amorphous SiO2 surface with 1.4 free OH/nm², etch step (*O)3SiF + HF(g) → (*O)2SiF2 + *OH (HF breaking the Si-O back bond), Si center, neighbors before reaction F (1.58 Å), O (1.63 Å), O (1.63 Å) and O (1.65 Å), scission of the 1.65 Å bond, 1.45 nm² cell by r2SCAN+rVV10 (remark: one patch of a glass that a learned potential made; one site of one small amorphous model; other bonds change too; the surface is metastable, as it has a lower form) → zero-point energy term ΔZPE in the reaction barrier from the adsorbed state -0.06 eV, zero-point energy correction to the TS energy with respect to the isolated reactants 0.01 eV, ZPE correction to ΔE_rxn (product relative to separated reactants) 0.11 eV
clean Si(001)-(2×1) apart from the reaction site, reaction GeH2* → Ge* + H2(g) (elimination from an adsorbed fragment; the group's H leaves with one of its own H atoms) bridging neighbouring atoms of two dimers in one row (Si and Si), lateral cell area of 2.36 nm² by r2SCAN+rVV10 → zero-point correction to the activation barrier -0.11 eV
Si0.5Ge0.5(100)-2×1 capped with one F per dimer atom, etch step F2(g) → F (on a further Si) + F (on its neighbour Ge and a further Si), with the surface's Ge-Si parted (the first reaction of F2 near the Ge-Ge back bond of (*Ge)GeF3; once the site has reacted with 2 F2), A = 1.22 nm² per surface cell by r2SCAN+rVV10 (remark: one random arrangement of the alloy; the saddle may be that of another motion) → difference in zero-point energy between the transition state and the adsorbed state (TS minus adsorbed) -0.01 eV, ZPE correction to the transition-state energy (vs. separated reactants) 0.02 eV